[r2SCAN+rVV10] MnC6O2N6H8 [C2/m, monoclinic]: largest atomic moment = 4.20 μB, magnetisation = 0.00 T, lead of parallel spins over the best other order = -1 meV per magnetic atom